Calculated properties

[transition-state theory on optB88-vdW//r²SCAN+rVV10 (no better than guessing on published processes)] pristine Mo(110) against a β-Si₃N₄(0001) surface carrying 6.0 OH and 6.0 NH groups per nm², initial uptake of MoCl5 after the inhibitor 3-hexyne (100 Pa; a full layer wherever it stays), at 10 Pa precursor (remark: r2SCAN+rVV10 missed its lab check on sticking probabilities; first steps on ideal surfaces, not a film's selectivity; the limits are for a further step that takes 1 s or no time; the slab has a lower form; this approach missed its lab check on selectivity; uptake on Mo(110) is rough; uptake on hydroxylated Si3N4 may be too high): lower bound on log10 of the Mo(110):hydroxylated Si₃N₄ uptake-rate ratio at 250 °C = -0.8, lower bound on log10 of the Mo(110):hydroxylated Si₃N₄ uptake-rate ratio at 400 °C = -0.4, lower bound on log10 of the Mo(110):hydroxylated Si₃N₄ uptake-rate ratio at 550 °C = -2.8, upper limit of log10(uptake rate on Mo(110) / uptake rate on hydroxylated Si₃N₄) at 250 °C = 3.4, upper limit of log10(uptake rate on Mo(110) / uptake rate on hydroxylated Si₃N₄) at 400 °C = 4.2, upper limit of log10(uptake rate on Mo(110) / uptake rate on hydroxylated Si₃N₄) at 550 °C = 3.8